Compound  Symmetry  Method  Remark  net spin moment [Bohr magnetons per atom]
CoC4H2O4·3H2O  P-1  r²SCAN+rVV10  the magnetic order is undecided  0.15
In3SbTe2  Immm  r²SCAN+rVV10  -  0.00